First-principles data

Q: What does rVV10 give for monoclinic Pd3TaTeSe7 (space group Pm)?
A: The average nearest-neighbor distance at the 6-coordinate Pd site is 2.629 Å.

Q: What does r2SCAN meta-GGA give for monoclinic NiPdGe2 (space group P21/m)?
A: The average nearest-neighbor distance at the 6-coordinate Pd site is 2.581 Å.